Simulation summary

Ga2CS in I-42d (on the lattice of Al2CS) was studied in HSE06, where its effective mass of electrons equals 0.33 m_0.
KLa2NbO6 in R3 was studied in r²SCAN (remark: doubtful), where its effective mass of electrons equals 3.58 m_0.
C8H8OSe2 in P-1, No. 2 was studied in rVV10 (remark: doubtful), where its effective mass of electrons equals 3.92 m_0.
Within LDA, C9H9ClN2O2 in P-1, No. 2 (ε_biax = +1.6% in the (001) plane) is found to have an effective mass of electrons of 2.69 m_0.
Within optB88-vdW, C10H14O4Pt in P-1 (remark: doubtful) is found to have an effective mass of electrons of 2.79 m_0.
NaMg2AlSeS3 in Cm, No. 8 (ε_biax = -2% in the (010) plane) was studied in PBEsol, where its effective mass of electrons equals 0.25 m_0.
carbon ditelluride in Pnma, No. 62 was studied in MGGAC, where its effective mass of electrons equals 0.97 m_0.
TiSiC2 in Pmc21, No. 26 was studied in MS1, where its effective mass of electrons equals 0.96 m_0.
SrTiIrGa in F-43m, No. 216 was studied in HLE16 (remark: doubtful), where its effective mass of electrons equals 0.34 m_0.
C2H8CdN2O4Te2 in P21/c, No. 14 (pressurized to 8 GPa) was studied in HSE06 (remark: doubtful), where its effective mass of electrons equals 1.16 m_0.
Within rev-vdW-DF2, Al2Se3S2 in Cm, No. 8 is found to have an effective mass of electrons of 0.26 m_0.
C10H10Br2N2 in P-1, No. 2 (pressurized to 1 GPa) was studied in HSE06+D3(BJ), where its effective mass of electrons equals 1.82 m_0.
Within PBEsol, Cd4ZnS3Te2 in Cm, No. 8 is found to have an effective mass of electrons of 0.08 m_0.
high-pressure clinoenstatite (magnesium metasilicate) (+2% biaxial strain parallel to (100), zero out-of-plane strain) was studied in r²SCAN, where its effective mass of electrons equals 0.42 m_0.
Sn3Ge3Cl16 in P1, No. 1 was studied in HSE06, where its effective mass of electrons equals 1.43 m_0.
Within HSE06, MgK2SiSe4 in I-42m, No. 121 is found to have an effective mass of electrons of 0.29 m_0.
Cd2TaN3 in C2/m, No. 12 ([100] axis strained uniaxially by +0.8%) was studied in r²SCAN (remark: doubtful), where its effective mass of electrons equals 0.30 m_0.
Within vdW-DF3-opt1, C7H11NO4 in P21 (remark: doubtful) is found to have an effective mass of electrons of 3.53 m_0.
Zn5SeTe4 in I-4 was studied in PBEsol, where its effective mass of electrons equals 0.08 m_0.
Within SCAN, MgBeSnPbP4 in Aem2 is found to have an effective mass of electrons of 0.22 m_0.
Within PBEsol, Cs4In4As3P in P1 (remark: doubtful) is found to have an effective mass of electrons of 0.26 m_0.
BiTlF6 in Fm-3m, No. 225 ([001] axis strained uniaxially by +1.2%) was studied in HSE06, where its effective mass of electrons equals 0.42 m_0.
Within r²SCAN, Si2CN4 in Aea2, No. 41 (+1% strain along [010], no Poisson relaxation) is found to have an effective mass of electrons of 0.98 m_0.
BaYLiS3 in P21/m, No. 11 was studied in PBEsol, where its effective mass of electrons equals 0.45 m_0.